First-principles data

PET-OMat-S (machine-learned potential) gives Mo2IrNi (space group #25) a formation energy of -0.2 eV/atom.